- BaCaYInTe$_{4}$ [P2/m]: r2SCAN B$_{0}$ 34 GPa
- LiScO2 [Pnma]: r2SCAN+rVV10 B$_{0}$ 116 GPa
- Ba3MgTe2S3 [P-62m]: r2SCAN+rVV10 B$_{0}$ 30 GPa
- double perovskite LiLa$_{2}$NbO$_{6}$: r2SCAN B$_{0}$ 103 GPa